When the point defect N_O in zinc monoxide (12.5% N doping) is calculated with PBE+D3 (remark: doubtful: the moment doesn't fit the electron count, so bands are partly filled on this k-mesh), the calculated widest gap in the density of states around EF is 0.603 eV and the calculated HOMO-LUMO energy gap ΔEHL is 0.000 eV. When undoped ZnO (P63mc) is measured, the band gap is 3.3 eV (298 K). We ran DFT (LDA) on the point defect v_Te (q = 0) (site 1 of 7) in trigonal GeBiSb3Te7 (space group P3m1, No. 156) (36 atoms per supercell) and found that its calculated HOMO-LUMO energy gap ΔEHL is 0.185 eV. When the point defect v_P (q = 0) (next to 3 Ga and 1 P) in rhombohedral ordered Ga0.5Al0.5P (space group R3m, No. 160) (28-atom supercell, elemental reference states) is calculated with DFT-PBE, the E_form is 2.31 eV. We ran rev-vdW-DF2 on hexagonal boron nitride (space group P-6m2, No. 187) and found that its enthalpy of formation is -1.36 eV per atom. In the lab, BN (phase not stated) shows a formation enthalpy of -254.4 kJ/mol (298 K).